Relaxed structures from a DFT study of a Ga vacancy near the interface of Al2SiO5 on GaN(0001)

They can include metastable forms and reference structures, such as a clean host or a free molecule. Learned potentials proposed many of the starting structures, and made any amorphous part.

A periodic cell (Al30Ga74H4N75O76Si15, charge +1), relaxed in r2SCAN:
274
Lattice="11.4785 0 0 -0.4415 11.47 0 0.5053 -0.5656 23.5528" pbc="T T T"
N 3.586 0.915 0.037
N 0.988 10.129 0.039
N 0.464 1.657 0.063
N 2.691 3.959 0.089
N 8.068 5.543 0.094
N 10.277 7.842 0.061
N 7.235 8.599 0.059
N 9.379 10.863 0.083
Ga 8.456 0.715 0.498
Ga 5.382 1.483 0.507
Ga 3.632 7.53 0.533
Ga 10.685 2.999 0.645
Ga 7.568 3.721 0.56
Ga 4.502 4.507 0.585
Ga 1.411 5.29 0.624
Ga 9.876 5.997 0.602
Ga 6.691 6.819 0.629
Ga 5.842 9.825 0.564
Ga 2.812 10.544 0.585
Ga 2.24 2.184 0.683
Ga 0.58 8.325 0.653
Ga 8.936 9.073 0.727
Ga -0.334 11.371 0.718
N 8.468 0.669 2.486
N 5.394 1.43 2.499
N 7.593 3.721 2.538
N 3.612 7.548 2.538
N 5.841 9.864 2.533
N 2.288 2.174 2.613
N 10.688 2.963 2.598
N 4.506 4.481 2.568
N 1.422 5.277 2.581
N 9.826 6.024 2.567
N 6.719 6.796 2.59
N 0.559 8.317 2.591
N 8.944 9.084 2.646
N 2.752 10.6 2.554
N -0.349 11.362 2.641
Ga 6.716 0.163 3.167
Ga 3.634 0.903 3.187
Ga 0.527 1.682 3.248
Ga 8.912 2.443 3.169
Ga 5.826 3.213 3.171
Ga 2.74 3.977 3.183
Ga 11.14 4.75 3.209
Ga 8.048 5.515 3.168
Ga 4.941 6.277 3.164
Ga 1.879 7.043 3.225
Ga 10.272 7.8 3.227
Ga 7.152 8.581 3.204
Ga 4.075 9.326 3.176
Ga 1.002 10.097 3.236
Ga 9.348 10.881 3.226
N 6.721 0.147 5.138
N 8.928 2.428 5.139
N 8.053 5.508 5.132
N 4.942 6.274 5.133
N 4.069 9.336 5.147
N 3.62 0.901 5.154
N 0.541 1.669 5.202
N 5.825 3.21 5.175
N 2.729 3.957 5.152
N 11.141 4.731 5.162
N 1.864 7.029 5.176
N 10.266 7.807 5.179
N 7.152 8.574 5.16
N 0.987 10.096 5.192
N 9.357 10.87 5.178
Ga 5.38 1.39 5.739
Ga 7.63 3.725 5.718
Ga 4.468 4.515 5.745
Ga 11.567 -0.117 5.825
Ga 8.473 0.656 5.809
Ga 2.312 2.178 5.815
Ga 10.693 2.949 5.786
Ga 1.426 5.241 5.79
Ga 9.823 6.015 5.767
Ga 6.71 6.78 5.756
Ga 3.633 7.554 5.785
Ga 0.557 8.311 5.819
Ga 8.921 9.076 5.791
Ga 5.825 9.834 5.805
Ga 2.751 10.593 5.832
N 5.374 1.414 7.724
N 10.694 2.939 7.743
N 7.618 3.712 7.724
N 9.835 6 7.713
N 6.715 6.766 7.699
N 3.631 7.539 7.719
N 8.928 9.065 7.748
N 11.55 -0.13 7.793
N 8.468 0.651 7.772
N 2.313 2.153 7.798
N 4.46 4.488 7.757
N 1.435 5.223 7.751
N 0.575 8.312 7.775
N 5.819 9.836 7.771
N 2.748 10.597 7.807
Ga 5.82 3.215 7.968
Ga 8.057 5.528 8.301
Ga 10.274 7.793 8.339
Ga 6.69 0.163 8.404
Ga 0.522 1.652 8.397
Ga 8.943 2.425 8.369
Ga 2.708 3.942 8.446
Ga 11.147 4.723 8.363
Ga 4.946 6.293 8.419
Ga 1.9 7.009 8.389
Ga 7.16 8.54 8.366
Ga 4.055 9.283 8.442
Ga 0.975 10.099 8.441
Ga 9.337 10.832 8.438
Ga 3.657 0.891 8.482
N 8.11 5.538 10.23
N 6.661 0.167 10.321
N 8.969 2.431 10.335
N 11.174 4.712 10.317
N 4.979 6.346 10.286
N 1.916 6.944 10.321
N 10.314 7.783 10.267
N 7.202 8.51 10.321
N 3.645 0.893 10.438
N 0.529 1.651 10.355
N 4.039 9.273 10.409
N 9.294 10.836 10.423
N 5.829 3.459 10.524
N 0.918 10.101 10.455
N 4.87 3.997 10.721
Ga 2.32 2.282 10.87
Ga 9.881 6.042 10.863
Ga 6.688 6.712 10.903
Ga 0.587 8.233 10.911
Ga 5.873 9.74 10.857
Ga 8.395 0.668 10.985
Ga 10.751 2.956 10.98
Ga 7.903 3.84 10.958
Ga 1.503 5.164 10.954
Ga 8.949 8.984 11.022
Ga 2.691 10.525 11.034
Ga 11.476 -0.089 11.055
Ga 3.666 7.403 11.134
Ga 5.246 0.622 11.613
H 9.103 8.585 12.491
O 5.907 10.518 12.557
O 2.209 2.15 12.726
O 7.608 3.861 12.732
O 9.812 5.689 12.709
O 6.88 6.424 12.694
O 0.87 8.17 12.704
O 8.317 1.121 12.838
O 3.39 10.845 12.769
O 11.079 0.395 12.89
O 5.446 1.9 12.901
O 11.075 3.161 12.883
O 1.222 5.428 12.857
O 3.536 7.208 12.947
O 4.016 4.178 13.119
Al 0.614 1.796 13.51
Al 7.118 2.315 13.466
Al 11.165 4.837 13.491
Al 8.222 5.516 13.555
Al 3.805 2.445 13.675
Al 2.195 6.605 13.843
Al 9.506 0.218 13.871
O 8.111 10.127 13.89
Si 6.439 10.153 14.046
Si 0.568 8.845 14.13
Al 6.343 7.087 14.271
O 1.457 10.191 14.277
Si 2.905 10.945 14.341
O 5.899 8.712 14.46
O 10.523 9.052 14.463
Si 4.285 4.795 14.578
O 8.136 7.117 14.624
O 3.403 1.032 14.674
Al 8.866 8.712 14.801
O 8.741 4.535 14.911
O 5.563 5.679 14.907
O 1.132 7.556 15.043
O 6.49 -0.23 15.134
O 7.134 2.462 15.129
O 0.76 1.748 15.184
O 2.95 5.563 15.214
O 4.144 3.309 15.34
O 11.2 5.257 15.264
O 9.686 0.79 15.448
O 3.587 10.378 15.78
Si 9.776 4.78 16.05
O 8.58 9.359 16.339
Al 0.105 6.783 16.429
Al 1.092 0.895 16.588
Si 6.674 2.484 16.619
Al 5.649 -0.34 16.653
O 0.794 10.62 16.776
O 5.337 1.526 16.891
Al 3.668 2.421 16.862
O 10.102 3.398 16.885
Al 9.495 1.39 17.006
O 1.74 3.533 17.022
Al 2.76 5.051 17.048
O 9.716 6.138 16.972
O 6.564 3.93 17.267
O 11.138 8.219 17.315
O 2.702 1.004 17.351
Al 2.675 10.666 17.351
O 7.791 1.652 17.548
O 1.443 6.22 17.451
O 3.887 6.617 17.74
O 6.709 6.817 17.746
O 6.533 10.164 17.742
Al 11.693 3.272 17.765
Si 8.152 9.746 17.792
O 11.309 1.419 17.887
O 3.96 3.885 17.907
Si 0.4 9.475 17.886
O 2.026 9.081 18.129
O 9.371 -0.245 18.22
Al 8.433 6.756 18.228
O 4.217 10.797 18.189
Si 5.325 6.916 18.548
Al 2.409 7.363 18.464
Al 5.548 4.094 18.665
O 8.48 8.482 18.755
O 11.283 10.244 19.14
Al 10.756 0.17 19.247
O 11.303 4.119 19.233
Al 5.447 10.085 19.218
O 8.81 5.33 19.28
O 4.973 8.326 19.298
Al 7.543 1.725 19.401
O 9.154 2.559 19.484
O 5.409 5.612 19.586
O 6.204 2.81 19.669
Si 9.73 4.111 19.704
O 7.096 0.069 19.955
O 2.061 6.988 20.067
O 10.677 0.902 20.906
O 5.342 10.041 21.091
O 1.736 -0.373 21.3
O 1.409 2.566 21.306
O 10.084 3.829 21.331
O 2.325 4.728 21.301
O 9.379 7.307 21.294
O 8.036 9.853 21.348
O 7.655 1.941 21.368
O 4.605 2.603 21.432
O 6.353 7.499 21.361
O 0.218 8.655 21.446
O 2.927 9.052 21.365
Al 9.427 2.139 21.548
Si 6.237 2.919 21.53
Al 0.449 4.233 21.546
O 6.696 4.465 21.523
Al 5.674 5.873 21.519
O 0.272 6.025 21.468
Si 2.421 6.355 21.498
O 4.052 6.681 21.512
Al 4.608 8.442 21.52
Si 6.753 10.806 21.483
Al 7.927 8.139 21.715
Al 0.826 0.989 21.759
Al 3.043 3.204 21.79
Si 1.513 9.591 21.812
Si 10.866 7.318 21.852
H 4.05 0.352 22.569
H 8.531 4.98 22.626
H 9.89 10.219 22.616
N 7.176 -0.351 23.266
N 9.463 1.924 23.445
N 6.311 2.68 23.438
N 2.31 6.516 23.373
N 11.69 4.162 23.507
N 5.47 5.708 23.543
N 4.626 8.732 23.496

A periodic cell (Al30Ga74H4N75O76Si15, net moment 1 μB), relaxed in r2SCAN:
274
Lattice="11.4785 0 0 -0.4415 11.47 0 0.5053 -0.5656 23.5528" pbc="T T T"
N 3.596 0.917 0.027
N 1.002 10.133 0.034
N 0.476 1.659 0.051
N 2.701 3.962 0.079
N 8.08 5.553 0.086
N 10.287 7.847 0.06
N 7.247 8.604 0.056
N 9.391 10.866 0.077
Ga 8.469 0.719 0.498
Ga 5.393 1.484 0.5
Ga 3.649 7.534 0.542
Ga 10.696 3.002 0.639
Ga 7.58 3.73 0.55
Ga 4.511 4.513 0.581
Ga 1.423 5.29 0.627
Ga 9.886 6.002 0.605
Ga 6.704 6.825 0.637
Ga 5.854 9.83 0.566
Ga 2.825 10.546 0.585
Ga 2.251 2.189 0.678
Ga 0.59 8.33 0.653
Ga 8.946 9.078 0.731
Ga -0.321 11.376 0.714
N 8.487 0.676 2.478
N 5.41 1.432 2.478
N 7.614 3.732 2.513
N 4.523 4.49 2.549
N 3.632 7.554 2.541
N 5.858 9.87 2.531
N 2.768 10.6 2.549
N 2.304 2.184 2.602
N 10.707 2.971 2.583
N 1.443 5.286 2.578
N 9.841 6.032 2.564
N 6.733 6.804 2.593
N 0.571 8.324 2.586
N 8.956 9.09 2.647
N -0.332 11.368 2.632
Ga 6.733 0.173 3.164
Ga 3.649 0.909 3.178
Ga 0.543 1.691 3.244
Ga 8.931 2.457 3.163
Ga 5.847 3.219 3.15
Ga 2.766 3.985 3.193
Ga 11.158 4.758 3.207
Ga 8.063 5.518 3.175
Ga 4.957 6.275 3.179
Ga 1.895 7.054 3.227
Ga 10.286 7.806 3.234
Ga 7.165 8.589 3.216
Ga 4.095 9.334 3.183
Ga 1.016 10.104 3.238
Ga 9.367 10.887 3.227
N 6.747 0.163 5.127
N 3.633 0.904 5.128
N 8.957 2.448 5.115
N 5.858 3.211 5.105
N 11.168 4.749 5.149
N 8.069 5.514 5.131
N 4.961 6.268 5.144
N 0.558 1.678 5.187
N 2.77 3.971 5.151
N 1.882 7.053 5.17
N 10.278 7.818 5.184
N 7.164 8.589 5.176
N 4.096 9.345 5.157
N 1.002 10.105 5.189
N 9.383 10.873 5.173
Ga 5.394 1.428 5.721
Ga 7.63 3.717 5.737
Ga 11.589 -0.101 5.834
Ga 8.509 0.683 5.784
Ga 2.331 2.189 5.808
Ga 10.719 2.968 5.782
Ga 4.537 4.476 5.779
Ga 1.458 5.256 5.789
Ga 9.841 6.018 5.774
Ga 6.73 6.785 5.759
Ga 3.653 7.556 5.784
Ga 0.569 8.325 5.831
Ga 8.937 9.088 5.804
Ga 5.846 9.867 5.817
Ga 2.767 10.604 5.825
N 5.358 1.41 7.639
N 8.523 0.686 7.734
N 10.751 2.971 7.726
N 7.649 3.7 7.679
N 1.476 5.26 7.721
N 9.854 6.014 7.716
N 6.729 6.782 7.712
N 3.654 7.551 7.726
N 11.569 -0.112 7.802
N 2.335 2.169 7.762
N 4.56 4.447 7.754
N 0.571 8.335 7.786
N 8.926 9.081 7.766
N 5.843 9.888 7.822
N 2.755 10.584 7.8
Ga 6.726 0.257 8.32
Ga 5.883 3.142 8.302
Ga 8.073 5.492 8.276
Ga 4.952 6.243 8.338
Ga 3.652 0.899 8.413
Ga 0.563 1.682 8.403
Ga 9.003 2.469 8.373
Ga 2.778 3.973 8.436
Ga 11.202 4.751 8.367
Ga 1.9 7.029 8.388
Ga 10.273 7.8 8.358
Ga 7.157 8.559 8.378
Ga 4.07 9.303 8.441
Ga 9.349 10.858 8.433
Ga 0.988 10.118 8.472
N 6.769 0.993 10.149
N 6.305 2.569 10.123
N 8.075 5.454 10.207
N 4.956 6.448 10.242
N 9.14 2.506 10.329
N 2.675 3.954 10.311
N 11.201 4.783 10.317
N 1.864 7.027 10.319
N 10.26 7.791 10.292
N 7.136 8.493 10.343
N 3.604 0.846 10.395
N 0.547 1.648 10.358
N 4.005 9.24 10.421
N 9.252 10.848 10.43
N 0.943 10.14 10.483
Ga 2.318 2.229 10.914
Ga 7.726 3.686 10.856
Ga 9.834 6.005 10.855
Ga 6.731 6.631 10.87
Ga 0.54 8.286 10.924
Ga 11.472 -0.068 11.049
Ga 8.507 0.816 10.997
Ga 10.831 3.023 10.974
Ga 1.509 5.247 10.985
Ga 8.905 9.001 11.036
Ga 5.72 9.476 11.095
Ga 5.212 1.383 11.191
Ga 3.549 7.399 11.162
Ga 2.745 10.552 11.159
O 6.145 10.693 12.326
H 9.009 8.575 12.501
O 6.83 6.338 12.646
O 7.581 3.833 12.689
O 9.774 5.677 12.715
O 0.881 8.236 12.712
O 2.217 2.023 12.764
O 11.075 0.385 12.902
O 8.358 1.169 12.857
O 5.412 1.861 12.933
O 11.123 3.171 12.899
O 1.187 5.476 12.888
O 3.391 10.509 12.897
O 3.53 7.134 12.957
O 3.973 4.112 13.148
Al 7.093 2.314 13.447
Al 0.617 1.777 13.53
Al 11.145 4.849 13.49
Al 8.169 5.441 13.514
Al 3.79 2.373 13.712
Al 9.513 0.236 13.877
Al 2.188 6.575 13.889
Si 6.442 10.205 13.866
O 8.118 10.154 13.899
O 5.847 8.723 14.008
Al 6.276 7.077 14.164
Si 0.54 8.836 14.156
O 1.361 10.206 14.408
Si 2.878 10.843 14.388
O 10.484 8.945 14.482
Si 4.258 4.747 14.583
O 8.037 7.117 14.586
O 3.429 0.937 14.697
Al 8.811 8.688 14.777
O 8.686 4.53 14.924
O 5.508 5.692 14.881
O 6.404 -0.329 15.056
O 7.127 2.397 15.122
O 1.13 7.543 15.059
O 0.758 1.746 15.209
O 2.929 5.521 15.244
O 11.16 5.26 15.27
O 4.139 3.266 15.374
O 9.697 0.771 15.466
O 3.553 10.291 15.846
Si 9.736 4.78 16.046
O 8.541 9.309 16.331
Al 0.083 6.778 16.431
Al 5.614 -0.393 16.617
Al 1.092 0.892 16.61
Si 6.668 2.451 16.61
O 5.345 1.478 16.891
Al 3.688 2.39 16.892
O 10.075 3.396 16.883
O 0.771 10.627 16.864
Al 9.495 1.392 17.009
O 1.715 3.523 17.05
O 9.677 6.137 16.971
Al 2.735 5.025 17.065
O 6.536 3.903 17.245
O 11.126 8.204 17.343
O 2.7 0.996 17.378
Al 2.655 10.649 17.403
O 1.422 6.208 17.461
O 7.794 1.649 17.551
O 6.687 6.806 17.741
O 6.512 10.158 17.717
Al 11.663 3.27 17.767
O 3.869 6.608 17.759
Si 8.132 9.734 17.777
O 11.289 1.417 17.904
O 3.947 3.864 17.93
Si 0.375 9.458 17.938
O 9.36 -0.264 18.207
Al 8.408 6.755 18.225
O 2.001 9.067 18.183
O 4.208 10.792 18.212
Al 2.385 7.344 18.476
Si 5.311 6.909 18.556
Al 5.546 4.087 18.66
O 8.448 8.479 18.758
O 11.282 4.132 19.227
Al 5.45 10.086 19.216
O 11.232 10.207 19.192
Al 10.733 0.154 19.251
O 8.786 5.331 19.287
O 4.979 8.323 19.305
Al 7.54 1.719 19.397
O 9.146 2.562 19.491
O 5.408 5.603 19.589
O 6.207 2.807 19.665
Si 9.716 4.118 19.71
O 7.106 0.059 19.942
O 2.061 6.982 20.085
O 10.674 0.9 20.904
O 5.355 10.041 21.091
O 1.742 -0.373 21.29
O 1.408 2.568 21.296
O 10.08 3.829 21.333
O 2.328 4.729 21.303
O 9.388 7.32 21.289
O 8.049 9.859 21.344
O 7.651 1.925 21.364
O 4.607 2.602 21.423
O 6.368 7.498 21.356
O 0.237 8.648 21.448
O 2.942 9.057 21.361
Al 9.426 2.137 21.544
Si 6.24 2.916 21.532
O 6.707 4.459 21.515
Al 5.691 5.872 21.523
O 0.254 6.015 21.464
Si 2.443 6.352 21.509
O 4.069 6.681 21.509
Al 4.621 8.443 21.518
Si 6.765 10.809 21.48
Al 0.447 4.235 21.551
Al 0.829 0.988 21.749
Al 7.936 8.146 21.714
Al 3.045 3.203 21.784
Si 1.526 9.592 21.809
Si 10.873 7.318 21.853
H 4.056 0.351 22.559
H 8.544 4.999 22.619
H 9.902 10.219 22.612
N 7.189 -0.349 23.26
N 9.472 1.927 23.435
N 6.318 2.683 23.427
N 2.323 6.519 23.372
N 11.7 4.166 23.505
N 5.485 5.713 23.536
N 4.64 8.733 23.492

A periodic cell (Al30Ga74H4N75O76Si15, net moment 1 μB), relaxed in r2SCAN:
274
Lattice="11.4785 0 0 -0.4415 11.47 0 0.5053 -0.5656 23.5528" pbc="T T T"
N 3.598 0.936 0.034
N 1.006 10.149 0.043
N 0.475 1.674 0.054
N 2.702 3.975 0.094
N 8.085 5.567 0.083
N 10.291 7.859 0.072
N 7.246 8.618 0.05
N 9.392 10.885 0.082
Ga 8.468 0.739 0.501
Ga 5.395 1.505 0.505
Ga 3.651 7.547 0.547
Ga 7.582 3.747 0.553
Ga 4.515 4.528 0.593
Ga 1.427 5.307 0.643
Ga 9.885 6.019 0.623
Ga 6.706 6.839 0.633
Ga 5.858 9.847 0.569
Ga 2.83 10.568 0.594
Ga 2.252 2.203 0.693
Ga 10.694 3.011 0.651
Ga 0.595 8.347 0.662
Ga 8.945 9.095 0.728
Ga -0.318 11.393 0.72
N 8.488 0.71 2.485
N 5.414 1.467 2.484
N 7.617 3.761 2.522
N 3.636 7.581 2.542
N 5.865 9.902 2.536
N 2.311 2.211 2.618
N 10.708 2.998 2.597
N 4.527 4.519 2.562
N 1.446 5.315 2.59
N 9.842 6.058 2.579
N 6.74 6.83 2.591
N 0.582 8.354 2.594
N 8.964 9.12 2.645
N 2.776 10.64 2.558
N -0.325 11.398 2.637
Ga 6.732 0.212 3.176
Ga 3.665 0.947 3.205
Ga 8.929 2.49 3.181
Ga 5.852 3.25 3.17
Ga 2.769 4.017 3.205
Ga 11.163 4.786 3.22
Ga 8.063 5.546 3.192
Ga 4.964 6.309 3.183
Ga 1.904 7.083 3.24
Ga 10.295 7.837 3.234
Ga 7.173 8.614 3.212
Ga 4.097 9.362 3.182
Ga 1.025 10.137 3.241
Ga 9.371 10.92 3.224
Ga 0.549 1.72 3.255
N 6.742 0.219 5.14
N 8.952 2.494 5.14
N 5.86 3.263 5.127
N 4.973 6.32 5.145
N 4.094 9.382 5.146
N 3.663 0.963 5.164
N 0.569 1.724 5.198
N 2.772 4.019 5.16
N 11.174 4.788 5.163
N 8.072 5.553 5.155
N 1.897 7.092 5.183
N 10.299 7.855 5.18
N 7.18 8.622 5.169
N 1.018 10.151 5.19
N 9.394 10.918 5.17
Ga 0.125 -0.058 5.833
Ga 8.511 0.716 5.79
Ga 5.418 1.499 5.8
Ga 2.342 2.242 5.825
Ga 10.722 3.007 5.792
Ga 7.62 3.761 5.779
Ga 4.537 4.537 5.787
Ga 1.463 5.301 5.807
Ga 9.849 6.063 5.777
Ga 6.731 6.827 5.774
Ga 3.668 7.6 5.804
Ga 0.587 8.371 5.832
Ga 8.957 9.127 5.787
Ga 5.849 9.904 5.786
Ga 2.784 10.654 5.828
N 8.533 0.712 7.737
N 10.744 3.014 7.74
N 7.633 3.761 7.735
N 4.538 4.553 7.734
N 1.472 5.319 7.747
N 9.866 6.07 7.72
N 3.678 7.604 7.749
N 8.967 9.121 7.74
N 5.848 9.916 7.739
N 11.602 -0.059 7.798
N 5.415 1.531 7.756
N 2.347 2.244 7.784
N 6.733 6.831 7.751
N 0.603 8.393 7.785
N 2.784 10.659 7.795
Ga 6.745 0.25 8.34
Ga 8.083 5.569 8.298
Ga 7.18 8.62 8.326
Ga 3.673 0.97 8.43
Ga 0.575 1.735 8.405
Ga 8.988 2.495 8.354
Ga 5.847 3.324 8.43
Ga 2.793 4.051 8.448
Ga 11.196 4.797 8.371
Ga 4.97 6.313 8.415
Ga 1.924 7.093 8.406
Ga 10.31 7.852 8.359
Ga 4.098 9.365 8.433
Ga 9.387 10.894 8.417
Ga 1.025 10.174 8.472
N 8.296 5.414 10.195
N 7.237 8.878 10.23
N 6.738 0.32 10.257
N 9.063 2.454 10.309
N 11.213 4.794 10.324
N 4.764 6.276 10.333
N 1.913 7.107 10.345
N 10.347 7.848 10.297
N 3.685 0.967 10.406
N 0.574 1.716 10.368
N 5.917 3.378 10.394
N 2.761 4.058 10.359
N 4.092 9.348 10.392
N 9.364 10.874 10.4
N 1.018 10.207 10.486
Ga 2.359 2.301 10.908
Ga 7.743 3.716 10.855
Ga 9.921 6.099 10.912
Ga 5.823 9.998 10.914
Ga 11.54 -0.027 11.046
Ga 8.487 0.714 10.951
Ga 5.431 1.573 10.955
Ga 10.783 3.029 10.972
Ga 1.519 5.324 10.976
Ga 0.612 8.372 10.954
Ga 8.98 9.041 11.02
Ga 2.837 10.65 11.129
Ga 3.627 7.601 11.167
Ga 5.197 4.856 11.529
O 6.51 5.933 12.541
H 9.084 8.639 12.479
O 5.951 10.55 12.598
O 7.705 3.682 12.696
O 9.768 5.643 12.716
O 8.393 1.032 12.822
O 5.467 1.836 12.83
O 2.253 2.114 12.772
O 0.912 8.191 12.768
O 11.123 0.352 12.905
O 11.12 3.156 12.892
O 1.189 5.474 12.88
O 3.584 7.087 12.945
O 3.244 10.345 12.9
O 4.196 4.183 13.013
Al 7.148 2.17 13.431
Al 8.102 5.352 13.431
Al 0.633 1.776 13.521
Al 11.145 4.833 13.486
Al 3.873 2.225 13.634
Al 2.156 6.64 13.841
Al 9.528 0.108 13.858
O 8.089 10.047 13.949
Al 6.15 6.956 14.007
Si 6.395 10.065 14.034
Si 0.492 8.798 14.204
O 7.955 7.035 14.259
O 5.831 8.599 14.343
Si 2.826 10.748 14.39
O 10.426 8.822 14.506
O 1.273 10.186 14.477
O 3.455 0.844 14.627
Si 4.245 4.735 14.565
Al 8.73 8.549 14.746
O 8.614 4.54 14.913
O 5.471 5.648 14.959
O 7.126 2.326 15.104
O 1.116 7.521 15.098
O 0.768 1.717 15.201
O 4.058 3.207 15.201
O 2.886 5.472 15.158
O 6.018 11.092 15.191
O 11.131 5.227 15.261
O 9.723 0.662 15.446
O 3.507 10.238 15.861
Si 9.688 4.746 16.014
Al 11.518 6.742 16.449
O 8.442 9.051 16.352
Al 1.034 0.808 16.582
Si 6.654 2.397 16.59
Al 5.132 11.053 16.662
Al 3.603 2.382 16.808
O 10.044 3.344 16.811
O 5.287 1.481 16.855
O 9.641 6.112 16.941
O 0.721 10.567 16.904
Al 9.458 1.295 16.976
O 1.734 3.488 17
Al 2.72 5.025 17.024
O 6.563 3.856 17.217
O 2.66 0.956 17.316
O 1.405 6.175 17.449
O 11.103 8.148 17.409
Al 2.619 10.613 17.412
O 7.766 1.581 17.544
Al 11.645 3.224 17.669
O 3.844 6.595 17.729
O 3.97 3.871 17.796
O 6.668 6.761 17.759
Si 8.098 9.635 17.772
O 6.494 10.105 17.76
O 11.251 1.37 17.869
Si 0.347 9.409 17.995
O 9.365 -0.358 18.142
Al 8.392 6.721 18.227
O 1.98 9.039 18.214
O 4.177 10.779 18.232
Si 5.281 6.885 18.548
Al 2.366 7.314 18.472
Al 5.542 4.075 18.608
O 8.428 8.43 18.811
O 11.269 4.111 19.11
Al 10.695 0.117 19.241
Al 5.426 10.051 19.228
O 11.207 10.176 19.24
O 8.79 5.304 19.278
O 4.943 8.294 19.306
Al 7.522 1.725 19.397
O 9.138 2.542 19.472
O 6.185 2.812 19.65
O 5.352 5.57 19.575
Si 9.739 4.091 19.662
O 7.109 0.069 19.956
O 2.057 6.965 20.084
O 10.663 0.889 20.891
O 5.36 10.028 21.089
O 1.744 -0.368 21.297
O 1.405 2.574 21.311
O 10.127 3.813 21.287
O 2.327 4.729 21.324
O 9.393 7.309 21.304
O 6.364 7.493 21.349
O 8.052 9.859 21.347
O 7.649 1.957 21.358
O 4.606 2.604 21.432
O 2.939 9.056 21.364
Al 9.427 2.142 21.529
Si 6.236 2.931 21.531
O 6.703 4.472 21.507
Al 5.677 5.872 21.516
O 0.264 6.016 21.48
Si 2.433 6.354 21.517
O 4.06 6.682 21.519
Al 4.615 8.438 21.528
O 0.244 8.646 21.462
Si 6.766 10.808 21.479
Al 0.457 4.236 21.599
Al 0.819 0.99 21.747
Al 7.936 8.142 21.701
Al 3.045 3.204 21.802
Si 1.528 9.599 21.818
Si 10.877 7.319 21.866
H 4.056 0.375 22.566
H 8.554 5.017 22.615
H 9.9 10.24 22.616
N 7.188 -0.334 23.257
N 9.474 1.945 23.429
N 6.32 2.703 23.432
N 2.321 6.532 23.382
N 11.699 4.179 23.53
N 5.486 5.725 23.539
N 4.641 8.748 23.498
